triclinic Mg4As7P [P1, triclinic]; DFT-HSE06; electron band mass: 0.45 m₀
orthorhombic Sn2MgO3 [Pmmn, orthorhombic]; rVV10; electron band mass: 0.40 m₀
orthorhombic SiP2 [Pnma, orthorhombic]; r²SCAN+rVV10 (remark: doubtful); electron band mass: 0.34 m₀
Al5NAs4 [Cm]; DFT-r2SCAN (remark: doubtful); electron band mass: 0.18 m₀
Cs3Bi3S3Te2Se [Cm]; DFT-PBEsol; electron band mass: 0.17 m₀
rhombohedral YSbO3 [R3m, rhombohedral]; rMGGAC; electron band mass: 0.68 m₀
trigonal Ca6SO2Cl6 [P-31m, trigonal]; r²SCAN+D3(BJ); electron band mass: 0.83 m₀
orthorhombic PtOF2 [Pca21, orthorhombic], nanosheet, thickness 1 layer; r²SCAN+D3(BJ); electron band mass: 1.93 m₀